First-principles data

YPtCd2 (Cmcm)
functional: DFT (r2SCAN)
energy of formation: -0.71 eV per atom